compound; symmetry; case; functional; work function [eV]
CuSmSi; P63/mmc, hexagonal; (0001) surface, terminated by CuSi over Sm; r2SCAN; 5.05